Computed values

Within DFT-r2SCAN, a Zn atom (bonded to 5 O; 3.32 Å from the defect) at an O vacancy holding one H (charge -1; as H on metal; the missing O was bonded to 1 In and 3 Zn; nearest metals In at 1.7 Å, Zn at 1.9 Å, Zn at 2.0 Å, Zn at 2.2 Å and Zn at 3.1 Å) in amorphous indium zinc oxide with an atomic In:Zn ratio of 1:3 (remark: not checked against measurements; a learned potential made the glass; it may ionize in a larger cell; metals trap two of the electrons, and in HSE06 such forms are almost never as stable as charge +1; without the cell's charged background, about 0.2 eV higher per unit of positive charge; with the core hole its sign may differ) is found to have an initial-state zinc 1s core-electron binding energy minus its mean value in the film without defects of -0.07 eV and an initial-state zinc 1s core-electron binding energy minus that of the same atom without the defect of 0.01 eV. Within PBEsol on HSE06 geometries, Li on Al's site next to Ti on Al's site in wurtzite AlN (P63mc) (charge +1, spin 1, about C1 symmetry, nucleus: Al with 4 N at 1.87 to 1.89 Å, 4.61 Å from the atom with the most spin) (remark: the ground state is unsure) is found to have a ²⁷Al nuclear quadrupole coupling constant (NQCC) of -3.56 MHz and a Voronoi spin population of the atom of 0.001 electrons. Within DFT-HSE06, a Cu–N defect pair (Cu(i)–N(O)) in alpha-Al2O3 (R-3c, #167) (charge +1, spin 1/2, about C1 symmetry, nucleus: N with 4 Al at 1.88 to 2.00 Å and 1 Cu at 1.90 Å, part of the defect, 1.9 Å from the atom with the most spin) is found to have a smallest-magnitude principal value of the ¹⁴N hyperfine tensor of 4.30 MHz, a principal component of A(¹⁴N) with the second-largest magnitude of 4.37 MHz, a ¹⁴N HFC tensor principal value of greatest magnitude of 31.6 MHz and a core polarisation term of the ¹⁴N isotropic HFCC of -8.33 MHz. Within DFT-r2SCAN, interstitial hydrogen near the SiO2/Si(110) heterointerface (amorphous SiO2 layer, 4.4 Å away from interface 1, bonded to 1 oxygen when the charge is +1 and to 1 silicon when it is -1) (remark: one site in one model; one charge is only metastable; its depth differs with its charge; the same calculation in HSE06 missed its lab check) is found to have an E(+1/0) − E_V, with E_V of Si of 1.15 eV. Within LAK on r2SCAN geometries, an O atom (bonded to 3 Ga; 3.48 Å from the defect) at interstitial H (charge +1; as a hydroxyl; nearest metals Ga at 2.4 Å, Ga at 2.4 Å, Ga at 2.5 Å, Ga at 2.5 Å and Ga at 2.6 Å) in am-Ga2O3 (remark: such values missed their lab check; a learned potential made the glass) is found to have a C_Q(¹⁷O) of 6.49 MHz. Interstitial N next to a vacancy of Ni in Ni5Al3 (Cmmm) (vacancy on the 2a Ni site, with the a axis shorter than b) was studied in RPBE + defect scattering theory (remark: not checked against measurements), where its direction-averaged residual resistivity per atomic percent in the dilute limit equals 36.2 μΩ cm per at.%. Within r2SCAN+rVV10, the polar Pca2₁ phase of Hf0.5Zr0.5O2 with 6.25 cat.% Sr and compensating vacancies on 3.12% of O sites ((001) film, -2% biaxial strain, one Hf15Zr15Sr2O62 SQS, lowest-barrier unconstrained switching path found, 32 f.u.) (remark: not checked against measurements; the path passes a structure below both polar states) is found to have a switching barrier E_b of 11.6 meV per formula unit. the gas-phase reaction between WOCl4 and GeH3 yielding WOCl3 and GeH3Cl by abstraction was studied in CCSD(T)//ωB97X-D3(BJ) (remark: the same calculation in ωB97M-V missed its lab check on transition metals' reaction enthalpies; strong spin-orbit coupling is left out), where its molar reaction enthalpy Δ_rH at T = 298 K equals -123.0 kJ/mol. Within rev-vdW-DF2, atomic N adsorbed on Ru(0001) precovered with 1.3 dmbd per nm² (1.59 nm² cell, dmbd: 2,3-dimethylbutadiene) is found to have a q_Bader(ads) of -0.89 e, a ΔΦ (after minus before adsorption) of 0.03 eV and a largest harmonic frequency of the adsorbed species of 540 cm⁻¹. 3C-SiC (F-43m) containing 1.5×10²¹ cm⁻³ of substitutional Mn_Si (3.12% of the Si sublattice) (without spin-orbit coupling, periodic arrangement of neutral dopant atoms, undoped bulk r2SCAN cell dimensions) was studied in LAK on r2SCAN geometries (remark: not checked against measurements), where its first moment of the minority-spin Mn d-derived conduction-band level, measured from the VBM equals 3.30 eV, its lower edge of the minority-spin Mn d resonance in the conduction band relative to the valence band maximum equals 2.67 eV, its maximum energy of the minority-spin Mn d level within the conduction band above the VBM equals 4.35 eV, its occupancy f of the Mn-d level in the CB (minority spin) equals 0.0 % and its fraction of the minority-spin Mn d conduction-band state localized on Mn equals 68 %. Al on Ga's site next to P on N's site in wurtzite GaN (P63mc) (net spin 1 μB at charge +1 and 0 μB at charge 0) was studied in HISS (remark: the pair isn't bound at some charges; from an extrapolated curve; such barriers missed their lab check, and real ones can be far lower), where its ΔE_b for hole capture, q = 0 (classical, from potential energy curves along the configuration coordinate) equals 0.00 eV and its hole capture barrier from Marcus theory (initial charge state 0) equals 0.01 eV. Ti substituting for Sc at the Σ3 (112)[1-10] symmetric tilt grain boundary in L12 Al3Sc (1.22 solute atoms per nm²) was studied in LAK + Landauer transport (remark: the same calculation in r2SCAN missed its lab check on pure metals' clean boundaries; may not be converged), where its additional specific resistance due to the solute equals 0.040 fΩ m², its specific resistance equals 1.81 fΩ m², its electron reflection coefficient R (mean) equals 50.5 % and its Landauer conductance divided by cross-sectional area equals 0.2782 ×10¹⁵ S/m².